First-principles data

orthorhombic ordered Zr0.5Ti0.5Si [#31], Al on the Si site (Al_Si) (next to 2 Si, 4 Ti and 3 Zr), 1 in 16
functional: GGA-PBEsol
lattice constant a: 3.708 angstrom
length of lattice vector b: 6.707 angstrom
unit-cell parameter c: 5.157 angstrom
average distance from the dopant site to its 9 nearest neighbors: 2.680 angstrom
per-atom volume change ΔV/V0: 0.756 %